DFT results

GaAsO4 (space group P6222) by G0W0@r2SCAN (with r2SCAN's spin-orbit coupling added) => computed G0W0+SOC direct band gap 6.84 eV, computed direct QP gap minus fundamental QP gap (G_0W_0, SOC included) 0.08 eV
hexagonal AlPO₄ (aluminum phosphate) (space group P6₂22) by G0W0@r2SCAN => computed G0W0+SOC direct band gap 9.47 eV, computed direct QP gap minus fundamental QP gap (G_0W_0, SOC included) 0.01 eV
trigonal Ca₂Ga₂Se₂S₃ (space group P-3m1) by G0W0@r2SCAN (with r2SCAN's spin-orbit coupling added) => computed G0W0+SOC direct band gap 2.37 eV, computed direct QP gap minus fundamental QP gap (G_0W_0, SOC included) 0.00 eV
monoclinic Ba₆SbP₃ (space group P2₁/m) by G0W0@r2SCAN (with r2SCAN's spin-orbit coupling added) => computed G0W0+SOC direct band gap 1.37 eV, computed direct QP gap minus fundamental QP gap (G_0W_0, SOC included) 0.00 eV
orthorhombic AlOF (aluminum oxyfluoride) (space group Pnma) by G0W0@r2SCAN => computed G0W0+SOC direct band gap 9.40 eV, computed direct QP gap minus fundamental QP gap (G_0W_0, SOC included) 0.00 eV
scheelite-type calcium tungstate by G0W0@r2SCAN (with r2SCAN's spin-orbit coupling added) => computed G0W0+SOC direct band gap 6.53 eV, computed direct QP gap minus fundamental QP gap (G_0W_0, SOC included) 0.00 eV
benitoite-type BaSi₄O₉ by G0W0@r2SCAN (with r2SCAN's spin-orbit coupling added) => computed G0W0+SOC direct band gap 7.87 eV, computed direct QP gap minus fundamental QP gap (G_0W_0, SOC included) 0.22 eV